Compound, Method, Remark, Rate per path of exchange with a surface atom (25 °C) [s⁻¹], Rate per path of exchange with a surface atom (100 °C) [s⁻¹], Rate per path of exchange with a surface atom (250 °C) [s⁻¹], Rate per path of exchange with a surface atom (400 °C) [s⁻¹]
lone Si ad-atom on Ag(100), transition-state theory on RPBE with r2SCAN+rVV10's prefactor, "the same calculation in r2SCAN+rVV10 missed its lab check on barriers; the prefactor is assumed, and may be tenfold off", 2.1e+08, 1.6e+09, 1.6e+10, 6e+10
lone Zn ad-atom on Au(111), transition-state theory on PBEsol with r2SCAN+rVV10's prefactor, "the same calculation in r2SCAN+rVV10 missed its lab check on barriers; the prefactor is assumed, and may be tenfold off", 1.4, 400, 240000, 8.6e+06
lone W ad-atom on Hf(0001), transition-state theory on PBEsol, "the same calculation in r2SCAN+rVV10 missed its lab check on barriers; the search for paths was incomplete; functionals disagree on its spin; the prefactor is assumed, and may be tenfold off", 0.026, 16, 24000, 1.4e+06
"single W adatom on Mo(1 ML, pseudomorphic)/Ta(110)", transition-state theory on PBEsol with r2SCAN+rVV10's prefactor, "not checked against measurements; the added element's arrangement is assumed; the prefactor is assumed, and may be tenfold off", 1.2e-06, 0.0047, 57, 10000